## Ga8Al3 (C2/m), (100) surface, 8.5 Å film
TM results
remark: doubtful: it includes the strain energy of another functional's geometry
surface energy: 0.9 J/m²